First-principles data

## ordered W0.75Mo0.25Si2 [P4/mmm]
r²SCAN+rVV10 results
density of states within about 0.4 eV of the Fermi level: 0.101 states/eV per atom

## Nb3V2CN4 [P3m1], neutral N vacancy (site 2 of 4), supercell size: 40 atoms
r²SCAN results
density of states within about 0.4 eV of the Fermi level: 0.384 states/eV per atom